## La3MoN5 [I4/mcm]
r²SCAN results
remark: has imaginary modes
electronic permittivity: 8.86
refractive index: 2.98
birefringence: 0.118
reflectance below the gap: 0.247
electronic polarisability: 24.4 Å³ per formula unit
highest polar longitudinal frequency: 842 cm-1

## BaSr3Sb2O [I4mm], temperature: 600 K
r2SCAN+rVV10 results
median speed (heat carriers along the worst direction): 1.8 km/s
median lifetime (heat carriers along the worst direction): 15 ps